MnSi$_2$O$_6$ (C2/c, #15) by r²SCAN => ρ$_{calc}$ 3.53 g/cm3, decomposition energy ΔE$_d$ (compound minus competing phases) 93 meV/atom, E$_{coh}$ 5.86 eV atom⁻¹